clean molybdenum (110) surface, bis(tert-butylimido)bis(dimethylamido)molybdenum adsorbed on a full inhibitor layer of butanethiol (bound by BuSH → C4H9S* + ½ H2; 5.9 per nm²), less one molecule per cell,, 1.54 nm² cell by r2SCAN+rVV10 (remark: not checked against measurements; its electronic state is in doubt) → molecular adsorption energy (negative if bound) -0.71 eV
amorphous HfO2 with 6.7 OH per nm², (cyclopentadienyl)trimethoxohafnium adsorbed on a full inhibitor layer of bis(dimethylamino)dimethylsilane (bound by SiMe2(NMe2)2 + H* → SiC4H12N* + C2H7N; 1.7 per nm²), less one molecule per cell,, 1.19 nm² cell by ωB97M-V//r2SCAN+rVV10 (remark: not checked against measurements; one patch of a glass that a learned potential made) → molecular adsorption energy (negative if bound) -2.23 eV
amorphous Al₂O₃ film surface with an areal OH density of 7.2/nm², tricarbonyl(cycloheptatriene)molybdenum adsorbed on a full inhibitor layer of acetic acid (bound by AcOH + OH* → C2H3O2* + H2O; 5.4 per nm²), less one molecule per cell,, 1.11 nm² cell by ωB97M-V//r2SCAN+rVV10 (remark: not checked against measurements; one patch of a glass that a learned potential made; the reference layer relaxed to a lower form; the slab has a lower form) → molecular adsorption energy (negative if bound) -0.97 eV
methylated amorphous SiO₂ with 2.8 Si-CH₃/nm² and 1.4 OH/nm² (model of SiOCH), hydridodimethylaluminium adsorbed, 1.45 nm² cell by r2SCAN+rVV10 (remark: not checked against measurements; one patch of a glass that a learned potential made; the slab may have a lower form) → molecular adsorption energy (negative if bound) -1.13 eV
clean tungsten (110) surface, Hf(NO3)4 adsorbed on a full inhibitor layer of acetic acid (bound by AcOH → C2H3O2* + ½ H2; 7.4 per nm²), 1.48 nm² cell by optB88-vdW//r2SCAN+rVV10 (remark: not checked against measurements; the adsorbed precursor is ionized, so this holds only at about one per cell) → molecular adsorption energy (negative if bound) -1.13 eV
amorphous TiO₂ film surface with an areal OH density of 4.1/nm², MoCl5 adsorbed on a full inhibitor layer of (dimethylamino)trimethylsilane (bound by SiMe3(NMe2) + H* → SiC3H9* + C2H7N; 3.4 per nm²), less one molecule per cell,, 1.46 nm² cell by r2SCAN+rVV10 (remark: not checked against measurements; one patch of a glass that a learned potential made) → molecular adsorption energy (negative if bound) -0.94 eV
β-Si₃N₄(0001) with 6.0 OH/nm² and 6.0 NH/nm², (cyclopentadienyl)tris(dimethylamido)hafnium adsorbed, 1.50 nm² cell by ωB97M-V//r2SCAN+rVV10 (remark: not checked against measurements; the slab has a lower form) → molecular adsorption energy (negative if bound) -0.85 eV
bare Ru(0001), bis(2,4-dimethylpentadienyl)ruthenium adsorbed on a full inhibitor layer of aniline (bound by aniline → C6H6N* + ½ H2; 1.9 per nm²), less one molecule per cell,, 1.57 nm² cell by r2SCAN+rVV10 (remark: not checked against measurements) → molecular adsorption energy (negative if bound) -2.68 eV